rev-vdW-DF2//r2SCAN+rVV10 gives the reaction O-[C4H12NSi]* + Mo(NMe2)4 → O-Mo(NMe2)3* + [C4H12NSi]NMe2 (Mo(NMe2)4 = tetrakis(dimethylamido)molybdenum) at a full inhibitor layer of bis(dimethylamino)dimethylsilane (bound by SiMe2(NMe2)2 + H* → SiC4H12N* + C2H7N; 2.1 per nm²), less one molecule per cell, on amorphous SiO2 with 4.1×10¹⁴ OH/cm² (1.45 nm² surface unit cell) (remark: not checked against measurements; an unconfirmed saddle; one patch of a glass that a learned potential made; the reference layer relaxed to a lower form; the slab has a lower form) a transition-state energy referenced to the reactants at infinite separation of 1.46 eV and a barrier height measured from the adsorbed state of 2.11 eV.
r2SCAN+rVV10 predicts that the reaction O-H* + HfCp(OMe)3 → O-Hf(OMe)3* + CpH (HfCp(OMe)3 = (cyclopentadienyl)trimethoxohafnium) at a full inhibitor layer of butanethiol (bound by BuSH + OH* → C4H9S* + H2O; 3.3 per nm²), less one molecule per cell, on amorphous HfO2 with 6.7×10¹⁴ OH/cm² (1.19 nm² surface unit cell) (remark: not checked against measurements; one patch of a glass that a learned potential made) has a transition-state energy referenced to the reactants at infinite separation of -0.17 eV, a barrier height measured from the adsorbed state of 1.39 eV, an increase in TS energy caused by the inhibitor, relative to the uninhibited surface, each at its best site of 1.49 eV, a ΔE_r for forming the adsorbed products from the non-interacting reactants of -0.87 eV and a ΔE_r for non-interacting reactants going to non-interacting products of -0.48 eV.
r2SCAN+rVV10 predicts that the reaction [C8H18O3P]* + Ru(tmm)(CO)3 → [C8H18O3P]Ru(tmm)(CO)2* + CO (Ru(tmm)(CO)3 = tricarbonyl(trimethylenemethane)ruthenium) at a full inhibitor layer of octylphosphonic acid (bound by OctPO3H2 → PC8H18O3* + ½ H2; 5.0 per nm²), less one molecule per cell, on bare TiN(100) (1.78 nm² cell) (remark: not checked against measurements; from a constrained structure, not a true saddle) has a transition-state energy referenced to the reactants at infinite separation of 3.31 eV.
r2SCAN+rVV10 gives the reaction HfCp(OMe)3 → C8H13HfO3* + H* (by C-H scission; HfCp(OMe)3 = (cyclopentadienyl)trimethoxohafnium) at a full inhibitor layer of butanethiol (bound by BuSH → C4H9S* + ½ H2; 6.1 per nm²), less one molecule per cell, on clean tungsten (110) surface (1.48 nm² surface unit cell) (remark: not checked against measurements; an unconfirmed saddle; the inhibitors move aside, over an unknown barrier; the reference layer relaxed to a lower form) a transition-state energy referenced to the reactants at infinite separation of 1.27 eV, a barrier height measured from the adsorbed state of 2.00 eV and an increase in TS energy caused by the inhibitor, relative to the uninhibited surface, each at its best site of 4.56 eV.
optB88-vdW//r2SCAN+rVV10 predicts that the reaction [C4H9Si]H* + Ru(EtCp)2 → [C4H9Si]Ru(EtCp)* + EtCpH (Ru(EtCp)2 = bis(ethylcyclopentadienyl)ruthenium) at a full inhibitor layer of butylsilane (bound by SiH3(nBu) → SiC4H10* + H2; 6.3 per nm²), less one molecule per cell, on clean ruthenium (0001) surface (1.57 nm² surface unit cell) (remark: not checked against measurements; from a constrained structure, not a true saddle; the reference layer relaxed to a lower form) has a transition-state energy referenced to the reactants at infinite separation of 8.07 eV and a barrier height measured from the adsorbed state of 8.94 eV.
r2SCAN+rVV10 predicts that the reaction [C4H12NSi]* + Ru(tmm)(CO)3 → [C4H12NSi]Ru(tmm)(CO)2* + CO (Ru(tmm)(CO)3 = tricarbonyl(trimethylenemethane)ruthenium) at a full inhibitor layer of bis(dimethylamino)dimethylsilane (bound by SiMe2(NMe2)2 + H* → SiC4H12N* + C2H7N; 2.0 per nm²) on amorphous MoO3 with 4.1 OH per nm² (a model of molybdenum's native oxide) (1.46 nm² cell) (remark: not checked against measurements; an unconfirmed saddle; one patch of a glass that a learned potential made) has a transition-state energy referenced to the reactants at infinite separation of 1.25 eV and a barrier height measured from the adsorbed state of 1.81 eV.
ωB97M-V//r2SCAN+rVV10 gives the reaction O-[C3H9Si]* + Hf(NMe2)4 → O-Hf(NMe2)3* + [C3H9Si]NMe2 (Hf(NMe2)4 = tetrakis(dimethylamido)hafnium) at a full inhibitor layer of (dimethylamino)trimethylsilane (bound by SiMe3(NMe2) + H* → SiC3H9* + C2H7N; 3.3 per nm²) on Si-OH/Ge-H-terminated Si0.5Ge0.5(100), every dimer having OH on its Si and H on its Ge, on alternate sides of the row (1.22 nm² surface unit cell) (remark: not checked against measurements; from a constrained structure, not a true saddle; one random arrangement of the alloy) a transition-state energy referenced to the reactants at infinite separation of 2.25 eV and a barrier height measured from the adsorbed state of 2.96 eV.
r2SCAN+rVV10 predicts that the reaction Ru(tmm)(CO)3 → RuC6H6O2* + CO* (Ru(tmm)(CO)3 = tricarbonyl(trimethylenemethane)ruthenium) at a full inhibitor layer of butanethiol (bound by BuSH → C4H9S* + ½ H2; 5.0 per nm²), less one molecule per cell, on (110) face of molybdenum with a half monolayer of atomic oxygen adsorbed in threefold hollow positions (2×1 periodicity) (1.82 nm² surface unit cell) (remark: not checked against measurements; a higher saddle may lie on the way; an unconfirmed saddle; the reference layer relaxed to a lower form) has a transition-state energy referenced to the reactants at infinite separation of 1.69 eV, a barrier height measured from the adsorbed state of 2.16 eV and an increase in TS energy caused by the inhibitor, relative to the uninhibited surface, each at its best site of 2.15 eV.
optB88-vdW//r2SCAN+rVV10 predicts that the reaction [C4H9S]* + AlHMe2 → Me* + [C4H9S]AlHMe (AlHMe2 = hydridodimethylaluminium) at a full inhibitor layer of butanethiol (bound by BuSH → C4H9S* + ½ H2; 6.1 per nm²) on bare Cu(111) (1.48 nm² cell) (remark: not checked against measurements; from a constrained structure, not a true saddle; the top may be a constrained point on the way into the layer) has a transition-state energy referenced to the reactants at infinite separation of 1.78 eV and a barrier height measured from the adsorbed state of 2.21 eV.
rev-vdW-DF2//r2SCAN+rVV10 gives the reaction C4H9O3P* + H* + H2O → BuPO3H2 + OH* at a full inhibitor layer of butylphosphonic acid (bound by BuPO3H2 → PC4H10O3* + H*; 2.8 per nm²) on (0001) surface of wurtzite CoO bearing 5.7 bridging OH groups per square nanometre, representing cobalt native oxide (1.40 nm² surface unit cell) (remark: r2SCAN+rVV10 missed its lab check on layers' densities and losses; a higher saddle may lie on the way; an unconfirmed saddle; this method nearly closes the oxide's gap) a transition-state energy referenced to the reactants at infinite separation of 0.75 eV.
rev-vdW-DF2//r2SCAN+rVV10 predicts that the reaction Ru(dmbd)(CO)3 → C9H9O3Ru* + H* (by C-H scission, on the surface's metal atoms; Ru(dmbd)(CO)3 = tricarbonyl(2,3-dimethylbutadiene)ruthenium) on pristine cubic TaN(100), distorted (1.54 nm² surface unit cell) (remark: r2SCAN+rVV10 missed its lab check on barriers; a structure isn't fully relaxed; its electronic state is in doubt; other bonds change too; the ideal slab's distortion is peculiar to this cell) has a transition-state energy referenced to the reactants at infinite separation of -1.71 eV.
ωB97M-V//r2SCAN+rVV10 gives the reaction Ru(EtCp)* + H2 → RuH* + EtCpH on β-Si3N4(0001) with 6.0 OH and 6.0 NH per nm², carrying the product of O-H* + Ru(EtCp)(dmpd) → O-Ru(EtCp)* + Hdmpd (1.50 nm² cell) (remark: not checked against measurements; a lower path may exist; the reference surface relaxed to a lower form; the slab has a lower form) a transition-state energy referenced to the reactants at infinite separation of 1.01 eV.
ωB97M-V//r2SCAN+rVV10 gives the reaction Si-H* + Hf(NEtMe)4 → Si-Hf(NEtMe)3* + HNEtMe (Hf(NEtMe)4 = tetrakis(ethylmethylamido)hafnium) on H–Si(110) (every top-layer Si singly H-terminated) (1.25 nm² surface unit cell) (remark: r2SCAN+rVV10 missed its lab check on barriers; a higher saddle may lie on the way) a transition-state energy referenced to the reactants at infinite separation of 0.09 eV.
ωB97M-V//r2SCAN+rVV10 predicts that the reaction Ru(C5H5)* + H2 → RuH(C5H5)* + H* (with that H on an atom that held the fragment) on amorphous Ta2O5 with 4.7 OH per nm², carrying the product of O-H* + RuCp2 → O-Ru(C5H5)* + CpH (1.27 nm² cell) (remark: not checked against measurements; one patch of a glass that a learned potential made; the slab has a lower form) has a transition-state energy referenced to the reactants at infinite separation of 0.78 eV and a ΔE_r for forming the adsorbed products from the non-interacting reactants of -0.03 eV.
HSE06-D3(BJ)//r2SCAN+rVV10 gives the reaction O-H* + Mo(C6H6)2 → O-Mo(C6H6)(C6H6·H)* on amorphous TiO2 with 4.1 OH per nm² (1.46 nm² cell) (remark: r2SCAN+rVV10 missed its lab check on barriers; a lower path may exist; a structure isn't fully relaxed; one patch of a glass that a learned potential made; the path was followed in a higher electronic state) a transition-state energy referenced to the reactants at infinite separation of 0.19 eV.
r2SCAN+rVV10 predicts that the reaction Hf(NMe2)4 → Hf(NMe2)3* + NMe2* (Hf(NMe2)4 = tetrakis(dimethylamido)hafnium) at a full inhibitor layer of butanethiol (bound by BuSH → C4H9S* + ½ H2; 7.0 per nm²) on clean rhodium (111) surface (0.99 nm² surface unit cell) (remark: not checked against measurements; a structure isn't fully relaxed; a surface atom is drawn up, over an unknown barrier; r2SCAN+rVV10's magnetism here may be an artefact; the top may be a constrained point on the way into the layer) has a transition-state energy referenced to the reactants at infinite separation of 4.88 eV and an increase in TS energy caused by the inhibitor, relative to the uninhibited surface, each at its best site of 8.12 eV.